PBEsol run on Gd3Ni3Al2Ga (Amm2) finished: mass density = 8.063 g cm⁻³, average nearest-neighbor distance = 2.662 Å, a = 3.892 Å, length of lattice vector b = 11.89 Å, cell parameter along the c axis = 6.867 Å, average distance from Al to its 12 nearest neighbors = 2.903 Å